Computed values

formula & symmetry & case & functional & remark & result \\
\hline
SiO2 on Si0.75Ge0.25(110) strained to Si & - & Si dangling bond (backed by two Si and one Ge) with added F (charge 0; 0.3 Å into the Si0.75Ge0.25 from the interface; nearest its centre are F at 0.8 Å, Si at 0.8 Å and Si at 2.6 Å) in a stack & PBEsol on HSE06 geometries & atoms' shifts narrowly missed their lab check; one small model of the interface & initial-state O 1s binding-energy shift caused by the defect (mean over 3 atoms 3.3 Å from the defect's centre, the lower in value of 2 sorts there) -0.07 eV; initial-state O 1s binding-energy shift caused by the defect (one atom 3.3 Å from the defect's centre, the higher in value of 2 sorts there) 0.01 eV; initial-state Si 2p binding-energy shift caused by the defect (one atom 3.3 Å from the defect's centre) -0.02 eV; initial-state Si 2p binding-energy shift caused by the defect (one atom 3.4 Å from the defect's centre) -0.03 eV; initial-state Si 2p binding-energy shift caused by the defect (mean over 2 atoms 3.7 Å from the defect's centre) -0.04 eV; initial-state Si 2p binding-energy shift caused by the defect (one atom 3.8 Å from the defect's centre) -0.01 eV \\
single H adatom on the Hf(0001) surface & - & - & RPBE & the same calculation in r2SCAN+rVV10 missed its lab check on barriers; the slab's magnetism may be an artefact & hopping diffusion barrier in the easiest direction 0.274 eV \\
gas-phase silylation Pt(CH3)2(COD) + SiHCl3 → Pt(SiCl3)(CH3)(COD) + CH4 & - & cod: 1,5-cyclooctadiene & r2SCAN-D4//ωB97X-D3(BJ) & not checked against measurements & transition-state enthalpy at 298 K (relative to the separated reactants, singlet path, step 1 of 2) 57.3 kJ/mol \\
3C-SiC & F-43m & Ag on Si's site, net spin 2 μB at charge -1 and 1 μB at charge -2 & DD-r2SCAN & the spin is unsure; such values missed their lab check & emission width at 0 K (hole capture at charge -2) 0.33 eV \\
Mn on the Al site at the coincidence interface between NiAl(110) and Ta-terminated TaN(0001) in the WC structure & - & one impurity atom per 1.51 nm², near-coincidence match of 13:20 surface cells, in-plane rotation 16.1°, misfit accommodated by straining TaN 1.5% and -0.6% & DFT (r2SCAN) & not checked against measurements; an idealized interface, with no sites tried inside the TaN; the host has moments that may be an artifact; the conductor would break within itself first & free-surface segregation energy from a substitutional site in bulk NiAl (negative if bound) (solute on the TaN fracture surface) 1.62 eV \\
one Ir adatom on the Al(111) surface biaxially compressed by 1.5% & - & - & r2SCAN+rVV10 & - & energy change on exchange with a surface atom -1.804 eV \\
wurtzite GaN & P63mc & Ca on Ga's site next to S on N's site, charge +1, spin 1/2, about Cs symmetry, nucleus: Ga with 4 N at 1.93 to 1.95 Å, 4.64 Å from the atom with the most spin, mean of 2 alike & hybrid DFT (HSE06) & the isotropic part lacks core polarization & principal ⁶⁹Ga hyperfine value (smallest in size) 1.08 MHz; principal ⁶⁹Ga hyperfine value (middle in size) -8.20 MHz; principal ⁶⁹Ga hyperfine value (largest in size) -8.39 MHz \\
cubic indium monophosphide & F-43m, no. 216 & Cd-on-In substitution adjacent to a Si-on-In substitution, charge 0, Cs symmetry, local vibrational mode: the 3rd highest of 8 found about its light atoms & DFT (r2SCAN) & further local modes may be missing & harmonic wavenumber 403 cm-1; harmonic wavenumber (64-site cell, one k-point) 404 cm-1; harmonic wavenumber (³⁰Si in place of ²⁸Si at the defect's Si) 395 cm-1 \\